Simulation summary

Within r2SCAN meta-GGA, indium on the boron sublattice at the B-core 30° Shockley partial dislocation in BAs in F4̄3m (Burgers vector 1/6⟨112⟩, line along ⟨110⟩, glide plane (111), core structure: glide set, with its core atoms paired along the line, one defect per 13.5 Å of line) is found to have a nearest-neighbour distance of In in the bulk, charge state 0 of 2.41 Å, a Löwdin partial charge of In in the bulk for the 0 charge state of 0.17 e and a relaxation volume in the bulk, charge state 0 of 24.1 Å^3.